K2SrHfH8 (I-4) by r2SCAN shifted to the HSE06 gap => RI (long-wavelength limit) 1.82, ε_inf 3.32, optical constant n at 589 nm 1.88, long-wavelength birefringence 0.011, birefringence at 589 nm 0.006, Abbe number (νd) 20